Computed values

Q: What does r2SCAN give for WCo₂Pt [Cmcm, No. 63] (remark: doubtful: a missing or small moment may come from starting with too little spin, or none)?
A: The formation energy referenced to the P63/mmc phases of WCo₃ and WPt₃ is -11.00 meV per atom.